* a-HfO2 (6.7 OH/nm²), reaction [C6H4FN]H* + Hf(NMe2)4 → [C6H4FN]Hf(NMe2)3* + HNMe2 (Hf(NMe2)4 = tetrakis(dimethylamido)hafnium) at a full inhibitor layer of FC6H4NH2 (bound by FC6H4NH2 + OH* → C6H5NF* + H2O; 3.3 per nm²), 1.19 nm² cell: rev-vdW-DF2//r2SCAN+rVV10 (remark: not checked against measurements; an unconfirmed saddle; one patch of a glass that a learned potential made; other bonds change too) ETS relative to the separated reactants 0.32 eV, activation energy Ea referenced to the adsorbed state 1.07 eV
* a-MoO3 surface (4.1 OH nm⁻²) representing the native oxide of molybdenum, reaction C4H12NOSi* + H2O → C4H13NOSi + OH* at a full inhibitor layer of bis(dimethylamino)dimethylsilane (bound by SiMe2(NMe2)2 + H* → SiC4H12N* + C2H7N; 2.0 per nm²), 1.46 nm² cell: rev-vdW-DF2//r2SCAN+rVV10 (remark: r2SCAN+rVV10 missed its lab check on layers' densities and losses; from a constrained structure, not a true saddle; one patch of a glass that a learned potential made) activation energy Ea referenced to the adsorbed state 1.35 eV, ETS relative to the separated reactants 0.61 eV
* bare Mo(110) slab, reaction [O]* + Ru(tmm)(CO)3 → [O]Ru(tmm)(CO)2* + CO (Ru(tmm)(CO)3 = tricarbonyl(trimethylenemethane)ruthenium) at a full inhibitor layer of acetic acid (bound by AcOH → C2H3O* + O* + ½ H2; 3.9 per nm²), less one molecule per cell,, 1.54 nm² cell, gas at 10 Pa: transition-state theory on r2SCAN+rVV10 (remark: not checked against measurements; from a constrained structure, not a true saddle; the product can fall back, so it assumes a further step that takes 1 s; the top may be a constrained point on the way into the layer; with estimated vibrations) log10 of the site-normalized net reaction rate in s⁻¹ at 150 °C, with competing channels neglected 0.6, log10 of the site-normalized net reaction rate in s⁻¹ at 250 °C, with competing channels neglected -2.6, log10 of the site-normalized net reaction rate in s⁻¹ at 350 °C, with competing channels neglected -3.9
* wurtzite CoO(0001) with 5.7 bridging OH per nm² (a model of native cobalt oxide), reaction Ru(tmm)(CO)3 → Ru(tmm)(CO)2* + CO (Ru(tmm)(CO)3 = tricarbonyl(trimethylenemethane)ruthenium) at a full inhibitor layer of butanethiol (bound by BuSH + OH* → C4H9S* + H2O; 5.7 per nm²), less one molecule per cell,, 1.40 nm² cell: HSE06-D3(BJ)//r2SCAN+rVV10 (remark: not checked against measurements; a higher saddle may lie on the way) ETS relative to the separated reactants 2.92 eV, activation energy Ea referenced to the adsorbed state 3.38 eV, ΔETS = ETS(with inhibitor) − ETS(without inhibitor), best site on each surface 1.73 eV
* bare Cu(111), reaction HfCl4 → HfCl3* + Cl* at a full inhibitor layer of isopropanol (bound by iPrOH → C3H7O* + ½ H2; 3.4 per nm²), 1.48 nm² cell: r2SCAN+rVV10 (remark: not checked against measurements; includes a rearrangement of the surface; the inhibitors move aside, over an unknown barrier) reaction energy from the separated reactants to the adsorbed products -2.18 eV
* α-cristobalite SiO2(101) with 4.9 Cl per nm², reaction Cl* + Hf(NEtMe)4 → NEtMe* + HfCl(NEtMe)3 (Hf(NEtMe)4 = tetrakis(ethylmethylamido)hafnium), 1.63 nm² cell, gas at 10 Pa: transition-state theory on ωB97M-V//r2SCAN+rVV10 (remark: r2SCAN+rVV10 missed its lab check on sticking probabilities; a lower path may exist) Arrhenius activation energy for reaction from the adsorbed state (250 °C) 0.88 eV, log10 of the rate constant from the adsorbed state in s⁻¹ at 250 °C 2.4, log10 of the backward rate constant (s⁻¹) at 250 °C 6.8, log10 γ (γ = reaction probability per collision) at 250 °C -10.1
* bare W(110) slab, reaction Hf(MeCp)2Me(OMe) → Hf(MeCp)2(OMe)* + Me* (Hf(MeCp)2Me(OMe) = methoxo(methyl)bis(methylcyclopentadienyl)hafnium) at a full inhibitor layer of butanethiol (bound by BuSH → C4H9S* + ½ H2; 6.1 per nm²), less one molecule per cell,, 1.48 nm² cell: r2SCAN+rVV10 (remark: not checked against measurements; from a constrained structure, not a true saddle; the reference layer relaxed to a lower form) ETS relative to the separated reactants 5.28 eV, activation energy Ea referenced to the adsorbed state 6.00 eV, ΔETS = ETS(with inhibitor) − ETS(without inhibitor), best site on each surface 8.37 eV
* uncovered cubic TaN(100) in a distorted form, reaction butanal → C4H7O* + H* (by C-H scission, on the surface's metal atoms), 1.54 nm² cell, gas at 10 Pa: transition-state theory on rev-vdW-DF2//r2SCAN+rVV10 (remark: this method missed its lab check on sticking probabilities; a lower path may exist; a structure isn't fully relaxed; its electronic state is in doubt; the ideal slab's distortion is peculiar to this cell; with estimated vibrations) log10 of the backward rate constant (s⁻¹) at 250 °C 8.5, log10 γ (γ = reaction probability per collision) at 250 °C 0.0